First-principles data

* β-Si3N4(0001) with 6.0 OH and 6.0 NH per nm², loss peak (mostly the N-H stretch of hydrogen-bonded NH bonded to two Si) in the infrared difference spectrum (after less before, reacting groups only, field normal to the surface, 20 cm-1 line width) of the step O-H* + Hf(NMe2)4 → O-Hf(NMe2)3* + HNMe2, 1.5 nm² cell: r2SCAN+rVV10 (remark: such values missed their lab check in r2SCAN+rVV10; the product may have lower forms) ν̃_harm 3406 cm^-1
* α-cristobalite SiO2(101) with 4.9 single silanols per nm², band of the O-C stretch of CH2 bonded to C and O (mixed with the C-C stretch of CH3 bonded to C; the 3rd highest in wavenumber of 3 such; one mode per cell) at the reacting site after the step O-H* + Hf(OEt)4 → O-Hf(OEt)3* + EtOH, 1.6 nm² cell: rev-vdW-DF2 (remark: such values missed their lab check in r2SCAN+rVV10; the product may have lower forms) ν̃_harm 1048 cm^-1